Computed values

| Crystal | Case | Method | Result |
|---|---|---|---|
| bare cubic TaN(100) | recoil ejection of N from the surface, one trajectory, outermost N atom with 5 N-Ta bonds to the surface given 10.02 eV at 25° from the outward surface normal, random unshadowed azimuth, cell area 0.77 nm², T = 0 K | r²SCAN molecular dynamics | normal translational energy E_n of N at time 73.92 fs 0.27 eV |
| clean GaN(10-10) | recoil ejection of N from the surface, 8.135 eV N recoil perpendicular to and away from the surface, outermost site, 3 N–Ga surface bonds, cell area 0.99 nm², 0 K, one run | r²SCAN molecular dynamics | normal translational energy E_n of N at time 68.63 fs 0.54 eV; normal translational energy E_n of N at time 87.64 fs 0.39 eV |